Computed values

compound & symmetry & case & functional & result \\
\hline
stannite CuZn$_{2}$InS$_{4}$ & - & - & HSE & lattice thermal conductivity in its best direction at 300 K by the Boltzmann equation in HSE06 13.64 W/(m K); rise in the lattice thermal conductivity in HSE06 at 300 K with one isotope of each element 1.2 % \\
Sn$_{4}$Se$_{4}$I & I4/m, tetragonal & - & r2SCAN+rVV10 & width of the clear window above the lowest plasmon 0.00 eV; width of the hyperbolic range of photon energy 0.11 eV; chroma C* 2; lightness L* 77; redness a* -2; yellowness b* 0.0 \\
Sc$_{5}$P$_{4}$Se & I4/m, tetragonal & - & phonons alone in PBEsol, at 300 K & mean free path of electrons at 300 K 17.9 nm \\
NiCuAl (130) & Cmcm, orthorhombic & spin-unpolarized & r²SCAN & surface energy 1.99 J/m2 \\
TiNiSi-type MnCoGe & - & - & r2SCAN+DMFT at 600 K with a fixed double counting, paramagnetic, with an assumed rate for phonons & resistivity at 600 K by DMFT 215 μΩ cm; paramagnet's Seebeck coefficient at 600 K by DMFT -21 μV/K \\
ScMn$_{4}$Ga$_{4}$Al$_{4}$ & I4/mmm, tetragonal & - & r²SCAN & largest atomic moment 2.76 μB; magnetisation 0.61 T; size of the spin polarisation at Fermi level 44 %; lead of parallel spins over the best other order 13 meV per magnetic atom \\
Rh$_{3}$CuAl$_{2}$ & P-3m1, trigonal & - & r²SCAN & net moment 0.00 μB/atom \\
CdInSbTe & Pca2$_{1}$, orthorhombic & temperature: 600, bands: hse06, carriers: holes, doping: 19 & AMSET without the carriers' screening of phonons (r2SCAN's bands fitted to HSE06's, with spin-orbit coupling) & mobility of holes at 600 K by AMSET 39 cm²/(V s); mobility of holes at 600 K by AMSET along the second-best axis 38 cm²/(V s); share of polar phonons in the pure crystal's scattering of holes at 600 K 92 %; rate at which polar phonons scatter holes in the pure crystal at 600 K 69.7 per ps; mobility with 10¹⁹ holes per cm³ at 600 K by AMSET 33 cm²/(V s); conductivity with 10¹⁹ holes per cm³ at 600 K by AMSET 52 S/cm \\
B3 beryllium telluride & - & - & r2SCAN+rVV10, from the elastic constants & longitudinal sound speed of a polycrystal 4.83 km/s; shear sound speed of a polycrystal 2.91 km/s; Debye temperature from the elastic constants 338 K \\
zinc-blende gallium monoarsenide & - & - & strained cells' levels (r2SCAN, without spin-orbit coupling) & electrons' deformation potential 9.2 eV \\
Na10CaSn12 & I-43m & - & r2SCAN+rVV10 & bulk modulus 25 GPa \\
Ta$_{2}$Be & I4/mcm, tetragonal & - & G0W0@r2SCAN & lifetime of electrons at 2 eV by G0W0 6.3 fs; inelastic mean free path of electrons at 2 eV by G0W0 2.8 nm; inelastic mean free path of electrons at 5 eV by G0W0 0.7 nm; lifetime of holes at 2 eV by G0W0 3.1 fs; inelastic mean free path of holes at 2 eV by G0W0 0.9 nm \\